Simulation summary

r²SCAN+rVV10//rev-vdW-DF2 gives MoCl5 on H-precovered Mo(321) (10.8 H/nm²) (1.11 nm² cell) (remark: the same calculation in rev-vdW-DF2 missed its lab check on clean surfaces; the layer rearranges into a higher form than its reference, and a lower one may exist; it may split as it lands) an adsorption energy, with more negative values meaning stronger binding of -5.43 eV.
ωB97M-V//r²SCAN+rVV10 gives N2O adsorbed on fluorinated monoclinic HfO2(-111), with 18.3 F per nm² (coverage 0.76 per nm², intact) (remark: not checked against measurements; the surface is metastable, as it has a lower form) an E_ad (negative values indicate attraction to the surface) of -0.44 eV.
rev-vdW-DF2//r²SCAN+rVV10 predicts that AlF3 adsorbed on α-cristobalite SiO2(101) with 4.9 × 10¹⁴ single silanols per cm² (coverage 0.61 per nm², intact) (remark: the same calculation in r2SCAN+rVV10 missed its lab check; counts from the monomer, though the vapour can be largely dimers) has an E_ad (negative values indicate attraction to the surface) of -1.73 eV.
r²SCAN+rVV10 gives amorphous Al2O3 bearing 7.2 OH per nm², with adsorbed SiH4 (coverage 0.90 per nm², intact) (remark: not checked against measurements; one small patch, and a learned potential made the glass; the surface is metastable, as it has a lower form; a bond of the surface opens) an E_ad (negative values indicate attraction to the surface) of -0.46 eV.
HSE06-D3//r²SCAN+rVV10 predicts that Co(CO)3(NO) on Si(100)-(2×1) bearing an OH–H pair on every dimer in the same-side (non-alternating) arrangement along the row (coverage 0.85 per nm², intact) (remark: not checked against measurements; at best metastable, as a reacted form is lower in r2SCAN+rVV10) has an E_ad (negative values indicate attraction to the surface) of -0.44 eV.
rev-vdW-DF2 predicts that C2H2 adsorbed on the clean Ru(0001) surface (coverage 0.99 per nm², intact) (remark: the same calculation in r2SCAN+rVV10 missed its lab check) has an E_ad (negative values indicate attraction to the surface) of -3.21 eV.